Computed values

Within r²SCAN+U, Cu2NiSiO5 in C2/m is found to have a 11 component of the elastic stiffness tensor in Voigt notation of 218 GPa, a 12 component of the elastic stiffness tensor in Voigt notation of 117 GPa, a 13 component of the elastic stiffness tensor in Voigt notation of 91.9 GPa, a 22 component of the elastic stiffness tensor in Voigt notation of 201 GPa, a 23 component of the elastic stiffness tensor in Voigt notation of 96.6 GPa and a 33 component of the elastic stiffness tensor in Voigt notation of 235 GPa.
Within r²SCAN, Ra2PmSbO6 in Fm-3m is found to have an enthalpy of formation of -2.82 eV per atom.
Within r²SCAN, Hg6Si2O7 in C2/m is found to have a 5d orbital population per Hg atom (occupied states) of 9.9, an occupied Hg 5d band center relative to the valence band maximum of -5.66 eV, a 3p orbital population per Si atom (occupied states) of 0.9, an occupied Si 3p band center relative to the valence band maximum of -4.80 eV, a 2p orbital population per O atom (occupied states) of 5.2 and an occupied O 2p band center relative to the valence band maximum of -3.22 eV.
Ba8In3Ga2 in Cmmm was studied in r²SCAN, where its enthalpy of formation equals -0.36 eV per atom.